Computed values

* ZnNi2O4 [I41/a]: r²SCAN+U shear modulus 69.3 GPa, E 185 GPa, Poisson ratio 0.34, theoretical density 5.95 g cm⁻³, inverse volume compressibility 190 GPa, elastic anisotropy (universal index) 0.76
* LaCu3Si [I4mm]: r2SCAN shear modulus 17.8 GPa, E 50.6 GPa, Poisson ratio 0.42, theoretical density 6.95 g cm⁻³, inverse volume compressibility 104 GPa, elastic anisotropy (universal index) 34
* WO(SO4)2 [#14]: r²SCAN+rVV10 shear modulus 12.1 GPa, E 29.6 GPa, Poisson ratio 0.22, theoretical density 4.04 g cm⁻³, inverse volume compressibility 17.0 GPa, elastic anisotropy (universal index) 1.9
* Zr3Pd4 [#148]: r2SCAN shear modulus 31.7 GPa, E 89.0 GPa, Poisson ratio 0.41, theoretical density 9.19 g cm⁻³, inverse volume compressibility 156 GPa, elastic anisotropy (universal index) 0.48
* La5Rh4 [#62]: r2SCAN shear modulus 15.4 GPa, E 43.0 GPa, Poisson ratio 0.40, theoretical density 8.21 g cm⁻³, inverse volume compressibility 69.1 GPa, elastic anisotropy (universal index) 0.14
* In4GaSn5 [#65]: r2SCAN shear modulus 4.0 GPa, E 11.6 GPa, Poisson ratio 0.46, theoretical density 7.17 g cm⁻³, inverse volume compressibility 46.4 GPa, elastic anisotropy (universal index) 9.4
* BaU2Te5 [#140]: r²SCAN+rVV10 shear modulus 23.0 GPa, E 58.4 GPa, Poisson ratio 0.27, theoretical density 7.97 g cm⁻³, inverse volume compressibility 40.7 GPa, elastic anisotropy (universal index) 0.48
* SrZr2F10 [#15]: r2SCAN shear modulus 19.7 GPa, E 51.0 GPa, Poisson ratio 0.30, theoretical density 3.97 g cm⁻³, inverse volume compressibility 41.6 GPa, elastic anisotropy (universal index) 2.9
* Y2Ni2Au [#65]: r2SCAN shear modulus 31.5 GPa, E 85.6 GPa, Poisson ratio 0.36, theoretical density 8.59 g cm⁻³, inverse volume compressibility 99.4 GPa, elastic anisotropy (universal index) 0.48
* Ga2GeO4 [Ama2]: r2SCAN shear modulus 26.8 GPa, E 68.7 GPa, Poisson ratio 0.28, theoretical density 4.46 g cm⁻³, inverse volume compressibility 48.2 GPa, elastic anisotropy (universal index) 1.9
* KPrP4O12 [#4]: r2SCAN shear modulus 35.4 GPa, E 84.9 GPa, Poisson ratio 0.20, theoretical density 3.28 g cm⁻³, inverse volume compressibility 45.9 GPa, elastic anisotropy (universal index) 0.39
* ZnCoON [#129]: r2SCAN shear modulus 44.4 GPa, E 122 GPa, Poisson ratio 0.37, theoretical density 5.41 g cm⁻³, inverse volume compressibility 151 GPa, elastic anisotropy (universal index) 1.0